Simulation summary

| Formula | System | Functional | Remark | Result |
|---|---|---|---|---|
| Zn→Al substitution (Zn in place of Al) at the Σ3 (112)[1$\bar{1}$0] symmetric tilt GB in CsCl-structure RuAl | substituting on the most compressed Al site, one solute atom per 0.87 nm² | r2SCAN meta-GGA | not checked against measurements; the host has moments that may be an artifact | ΔE$_{seg}$ from a substitutional site in bulk RuAl (negative = attractive) -0.10 eV |
| S replacing Al at the coincidence heterointerface of RuAl(110) and the N-terminated (111) face of TiN | substituting on the most compressed Al site, one solute atom per 1.64 nm², matched at 13:21 surface cells, rotated by 11.3°, TiN strained by 1.7% and -1.2% | r2SCAN meta-GGA | not checked against measurements; an idealized interface, with no sites tried inside the TiN | ΔE$_{seg}$ from a substitutional site in bulk RuAl (negative = attractive) 0.02 eV |
| Si on the Al site at the coincidence interface between RuAl(110) and Ta-terminated TaN(0001) in the WC structure | one solute atom per 1.51 nm², matched at 6:10 surface cells, rotated by 24.7°, TaN strained by 1.6% and -0.5% | r2SCAN meta-GGA | not checked against measurements; an idealized interface, with no sites tried inside the TaN | impurity segregation energy at the most favourable site with respect to a substitutional lattice site in bulk RuAl (negative = exothermic) -0.23 eV |
| Cu-for-Ru substitution at the CSL interface of RuAl(110) and 3C-SiC(111) (Si-terminated) | substituting on the most compressed Ru site, one solute atom per 1.64 nm², matched at 13:20 surface cells, rotated by 16.1°, SiC strained by 0.8% and -1.3% | r2SCAN meta-GGA | not checked against measurements; an idealized interface, with no sites tried inside the SiC; the host has moments that may be an artifact | ΔE$_{seg}$ from a substitutional site in bulk RuAl (negative = attractive) 0.12 eV |